crystal & space group & system & functional & remark & result \\
\hline
hexagonal perovskite Ta₄Ba₅O₁₅ & - & substitutional W on the Ta site, 2c position, (x, y, z) = (0, 0, 0.31), growth chemical potentials minimizing the defect's E_form & r²SCAN with HSE06 band edges & further charges may be stable & E_form at the VBM (q = +1) -3.49 eV; E_form at the VBM (q = 0) 0.25 eV \\
A-site-ordered perovskite Fe₄Cu₃SmO₁₂ & - & at T = 600 K & r²SCAN+U & - & lattice component of thermal conductivity (κl) 3.9 W/m·K; κph with boundary scattering for 100 nm grains 2.9 W/m·K; phonon thermal diffusivity 1.0 mm²/s \\
monoclinic Cd₂BiAg₃O₆ & C2/m & neutral Bi vacancy, Bi-rich & r2SCAN & ends as Ag on Bi's site beside a vacancy of Ag & defect formation energy 6.14 eV \\
bismuth telluride/Sb₂Te₂Se vdW heterojunction & - & - & r²SCAN+rVV10 & unreliable, as it has next to no gap & interface dipole potential step -0.004 eV \\